Calculated properties

Formula & Space group & Case & Theory & Remark & Result & lab value \\
\hline
1T-SnSSe & - & 2D slab, 1L & PBE+D3(BJ) & - & E$_{form}$ -0.35 eV atom⁻¹ & - \\
Tl$_{4}$In$_{4}$ICl$_{3}$Br$_{4}$ & I4mm, #107 & - & MACE-MPA-0 (machine-learned potential) & - & E$_{form}$ -0.88 eV atom⁻¹ & - \\
WMo$_{3}$S$_{8}$ & Pmm2, #25 & neutral Va$_{Mo}$ (site 3 of 3), 24-site supercell, all Δμ = 0 relative to the elemental phases & PBE+D3(BJ) & - & energy of formation 6.94 eV & - \\
rock-salt ScN & - & - & DFT (PBE) & - & polycrystalline longitudinal elastic wave velocity v$_{l}$ 9.753 km/s; polycrystalline transverse sound velocity 6.033 km/s; Θ$_{D}$ (elastic) 878.2 K & Debye temperature 721 K \\
SnSi$_{3}$ & P-4m2, #115 & Ga$_{Sn}$, site fraction 1/8 & DFT (PBE) & doubtful & ΔE$_{sub}$ -0.11 eV & - \\
Hf3As2S3 & P-62m & - & PW91 & doubtful: it includes the strain energy of another functional's geometry & E$_{form}$ -1.16 eV atom⁻¹ & - \\
Ge3C & P3m1 & (11-20) surface, 9.0 Å film & DFT (PBEsol) & - & average nearest-neighbor distance ⟨d$_{NN}$⟩ 2.140 angstrom; vertical distance between the film's topmost and bottommost nuclei 8.923 angstrom; smallest interatomic separation 1.842 angstrom & - \\
WMo$_{2}$C$_{3}$ (010) surface & Cm, #8 & 7.2 Å thick layer & DFT (PBEsol) & - & surface energy σ 3.89 J/m^2 & - \\
monoclinic Co$_{3}$Se$_{4}$ (001) surface & - & 10.6 Å thick layer & DFT-LDA & - & net magnetization 0.00 μ_B/atom & - \\
Si$_{2}$CGe (11-20) surface & R3m, #160 & 3.4 Å thick layer & DFT-LDA & - & electron affinity χ 4.35 eV & - \\
InAlPSb & P3m1, #156 & Pb$_{In}$, site fraction 1/9 & DFT (PBE) & - & electronic DOS in a window of about ±0.4 eV centered on the Fermi energy 0.184 states/eV per atom & - \\
TiHf$_{2}$NbC$_{4}$ & P-1, #2 & Cl$_{C}$ (next to 3 Hf, 1 Nb and 2 Ti), site fraction 1/16 & DFT (PBEsol) & - & electronic DOS in a window of about ±0.4 eV centered on the Fermi energy 0.269 states/eV per atom & - \\